Simulation summary

* Ba4Mn3ThO12 [R-3m]: HSE06 hybrid DFT theoretical E_gap 4.08 eV
* ZnScRhO4 [Imma]: HSE06 hybrid DFT theoretical E_gap 2.64 eV
* C21H13ClO [P-1]: HSE06 hybrid DFT theoretical E_gap 2.62 eV
* BaAg2SiTeS3 [P1]: HSE06 hybrid DFT theoretical E_gap 1.77 eV
* Ba3Sc2O5Se [P4/mmm]: HSE06 hybrid DFT theoretical E_gap 3.44 eV
* Pd31Si12 [P321]: r2SCAN meta-GGA theoretical E_gap 0.00 eV
* Ag4HgF12 [Immm]: HSE06 hybrid DFT theoretical E_gap 0.00 eV
* HfRh5In4 [P4/mmm]: r2SCAN meta-GGA theoretical E_gap 0.00 eV